Computed values

Q: What does RPBE give for RuNi (space group R-3m) (remark: doubtful: it includes the strain energy of another functional's geometry)?
A: The formation energy is 0.16 eV per atom.

Task: estimate the GGA-PBEsol result for Ti3CN2 (space group C2/m) (ordered C2/m structure).
Answer: formation energy -1.65 eV per atom

Q: What does PET-OMAD-S (machine-learned potential) give for TaNbC2 (space group P-6)?
A: The formation energy is -0.16 eV per atom.

Task: estimate the WC result for ScPb2TaO6 (space group P4/mmm) (started as P4/mmm).
Answer: formation energy -2.57 eV per atom

In experiments on TaN (phase not stated), the formation enthalpy is -58.2 kcal/mol (298 K).
Task: estimate the GGA-PBEsol result for TaN (tantalum nitride) (space group P6_3/mmc).
Answer: formation energy -1.15 eV per atom

Q: What does GGA-PBEsol give for Ni4N (tetranickel nitride) (space group P-43m)?
A: The formation energy is 0.15 eV per atom.

Task: estimate the r²SCAN+D3(BJ) result for Mg2AsI (space group R3m).
Answer: formation energy -0.82 eV per atom

Task: estimate the PET-OMat-S (machine-learned potential) result for YScInN3 (space group P-3m1) (ordered P-3m1 structure with 0% unlike-atom pairs).
Answer: formation energy -1.14 eV per atom

Q: What does MACE-MPA-0 (machine-learned potential) give for ScTi3Al12 (space group P4mm)?
A: The formation energy is -0.39 eV per atom.

Task: estimate the revPBE result for TiVO4 (space group I4_1md) (remark: doubtful: it includes the strain energy of another functional's geometry).
Answer: formation energy -2.51 eV per atom

Task: estimate the revTPSS result for CdC2Se2 (space group Pc) (remark: doubtful: it includes the strain energy of another functional's geometry).
Answer: formation energy 0.83 eV per atom

Q: What does SevenNet-0 (machine-learned potential) give for Rb2SrPbBr6 (space group P2_1/c)?
A: The formation energy is -1.77 eV per atom.

Task: estimate the rVV10 result for B6N5P (space group R32).
Answer: formation energy -0.85 eV per atom

Task: estimate the PBE+SOC result for ZrTaSi4 (space group F222) (remark: doubtful: it includes the strain energy of another functional's geometry).
Answer: formation energy -0.49 eV per atom

Q: What does GGA-PBE give for MoSeTe (space group P-6m2) (remark: doubtful: it includes the strain energy of another functional's geometry)?
A: The formation energy is -0.45 eV per atom.

Task: estimate the MACE-MPA-0 (machine-learned potential) result for In2GaAlN4 (space group P3m1).
Answer: formation energy -0.39 eV per atom

Task: estimate the AM05 result for Ti2TaRh6Pt3 (space group Pmm2) (remark: doubtful: it includes the strain energy of another functional's geometry).
Answer: formation energy -0.73 eV per atom

Task: estimate the MACE-MPA-0 (machine-learned potential) result for Co2Ni2GeSi3 (space group Pm).
Answer: formation energy -0.47 eV per atom

Q: What does PBE+D3(BJ) give for NbPBr (space group P-6m2)?
A: The formation energy is -0.42 eV per atom.

Q: What does MACE-MPA-0 (machine-learned potential) give for KH2PO3Te (space group Cm)?
A: The formation energy is -1.50 eV per atom.

Q: What does MACE-MPA-0+D3(BJ) (machine-learned potential) give for Y2TaNbO8 (space group P2)?
A: The formation energy is -3.40 eV per atom.

Q: What does MS2 give for a nanosheet of Ga2SeTe2?
A: The formation energy is -0.26 eV per atom.

Q: What does PET-OMat-S (machine-learned potential) give for Cd2BiCl (space group R-3m)?
A: The formation energy is -0.28 eV per atom.

Task: estimate the GGA-PBE result for Ga4AsSb3 (space group Amm2).
Answer: formation energy -0.19 eV per atom